Simulation summary

We ran r2SCAN+rVV10 on PbLu2Br2 (R-3m) and found that its energy above hull is 79 meV/atom, its cohesive energy is 4.35 eV/atom, its density is 8.00 g/cm³ and its formation energy with spin-orbit coupling is -1.317 eV/atom.
When AuCs3HF (P21/m, monoclinic) is calculated with r2SCAN+rVV10 shifted to the HSE06 gap, the refractive index at long wavelengths is 1.85, the electronic permittivity is 3.43, the refractive index at 589 nm is 1.95, the birefringence at long wavelengths is 0.047, the birefringence at 589 nm is 0.073 and the Abbe number is 11.
We ran DFT (r2SCAN) on InRh2Sc (Fm-3m, cubic) and found that its mean Bader basin volume (Sc) is 9.8 Å³, its mean Bader basin volume (Rh) is 19.8 Å³ and its mean Bader basin volume (In) is 15.9 Å³.
When CuPdLaGe2 (P4/nmm, tetragonal) is calculated with DFT (r2SCAN), the absorption of a small sphere in water (400 to 700 nm) is 19 μm²/μm³ and the absorption of a small sphere in water (700 to 1350 nm) is 8.1 μm²/μm³.